Computed values

Crystal	System	Theory	Remark	Result
SiCl3I/Mo3Si(110) (Si-terminated)	-	rev-vdW-DF2	this method missed its lab check; an adsorbed state has a lower form, perhaps behind a barrier	adsorption energy E_ads (negative = bound) -0.72 eV; formation energy referenced to gas-phase HCl, SiH4, HI and H2 -3.72 eV
atomic H adsorbed on hydroxylated anatase TiO2(001), with 4.7 terminal OH per nm²	coverage of 0.78 × 10¹⁴ cm⁻²	HSE06-D3//r2SCAN+rVV10	not checked against measurements; the program warned about an electronic state; a self-trapped state could be lower; the gap nearly closes, so it's sensitive to the cell and method; the real surface's reconstruction is left out	adsorption energy (negative if bound) -2.20 eV; adsorption energy referenced to half a gas-phase H2 molecule 0.07 eV
MoO2Cl2/Mo(321)	-	RPBE//rev-vdW-DF2	the same calculation in rev-vdW-DF2 missed its lab check; some starts fell apart, so it may be short-lived	adsorption energy E_ads (negative = bound) -4.15 eV; formation energy (reference phases: Mo(s), HCl(g), H2O(g), H2(g)) -4.89 eV
MoOCl adsorbed on Mo/N-terminated β-Mo2N(001)	-	optB88-vdW//rev-vdW-DF2	the same calculation in rev-vdW-DF2 missed its lab check	adsorption energy E_ads (negative = bound) -5.88 eV; formation energy (reference phases: Mo(s), HCl(g), H2O(g), H2(g)) -2.72 eV
SiMe2(NMe2)2 adsorbed on bare AlN(10-10)	1.08 intact molecules per nm²	HSE06-D3//r2SCAN+rVV10	not checked against measurements; at best metastable, as a reacted form is lower in r2SCAN+rVV10	adsorption energy (negative if bound) -2.82 eV
Br2 adsorbed on fluorinated monoclinic HfO2(-111), with 18.3 F per nm²	coverage 0.76 per nm², intact	RPBE-D3//r2SCAN+rVV10	not checked against measurements; the surface is metastable, as it has a lower form	adsorption energy (negative if bound) -0.22 eV
hexafluorobutadiene adsorbed on bare Cu2O(111)	0.81 intact molecules per nm²	rev-vdW-DF2//r2SCAN+rVV10	not checked against measurements; the surface is metastable, as it has a lower form; a bond of the surface opens	adsorption energy (negative if bound) -1.94 eV
atomic F on hydroxylated m-ZrO2(-111) (4.5 bridging OH/nm²)	coverage of 0.75 × 10¹⁴ cm⁻²	r2SCAN+rVV10	not checked against measurements; a bond of the surface opens	adsorption energy (negative if bound) -2.95 eV; adsorption energy referenced to half a gas-phase F2 molecule -2.09 eV